Simulation summary

Calculations on diffusion of O along the (11-22)[1-100] symmetric tilt GB in hcp Ru with GGA-PBEsol (remark: the same calculation in r2SCAN missed its lab check) yield a migration barrier of the interstitial O (along [1-100]) of 1.17 eV and a migration barrier of the interstitial O (along [11-2-3]) of 0.80 eV.
Calculations on O diffusion in the Σ9 symmetric tilt grain boundary of fcc Rh with (114) boundary plane and [1-10] tilt axis with GGA-PBEsol (remark: the same calculation in r2SCAN missed its lab check) yield a migration barrier of the interstitial O (along [1-10]) of 1.00 eV and a migration barrier of the interstitial O (along [22-1]) of 1.72 eV.
With GGA-PBEsol, we obtain for oxygen diffusion in bulk face-centered cubic aluminum (remark: the same calculation in r2SCAN missed its lab check) a migration barrier of the interstitial O of 1.04 eV.